Calculated properties

Ga7N2P2As3 (R3m), (0001)-plane biaxial strain: +1.5%, cell clamped out of plane; DFT-PBEsol; energy relative to the unstrained cell 5.057 meV/atom; mean in-plane stress, positive in tension 2.802 GPa
W3MoS4O4 (Pm); r2SCAN+D3(BJ); mean distance from S to its 3 nearest neighbours 2.399 Å; mean distance from O to its 3 nearest neighbours 2.049 Å